First-principles data

IrTh3Se2 (space group Immm) was studied in r2SCAN meta-GGA, where its density equals 10.69 g/cm^3, its energy relative to competing phases equals 7 meV atom⁻¹, its cohesive energy equals 6.59 eV/atom and its Fermi-level density of states equals 0.74 per eV per atom.

Within r2SCAN meta-GGA, K2CdSnO4 (space group I-4) is found to have a density of 4.30 g/cm^3 and a cohesive energy of 3.78 eV/atom.